Computed values

| formula | space group | case | theory | remark | result |
|---|---|---|---|---|---|
| freestanding (110)-oriented monoclinic HfO2 (P21/c) thin film with a thickness of 8 cation layers | - | surface loading of 2 H2O for every 38 Å² of each face | PBEsol on r2SCAN+rVV10 geometries | not checked against measurements | relative energy (references: bulk monoclinic P21/c and free H2O, 0 K) 36.7 meV per cation |
| orthorhombic RhSi | Pnma, No. 62 | Cl_Si | PBEsol + defect scattering theory | not checked against measurements; only the initial slope, as a whole at.% may add far less | Tr(Δρ0)/(3c) (c → 0) 262 μΩ cm per at.% |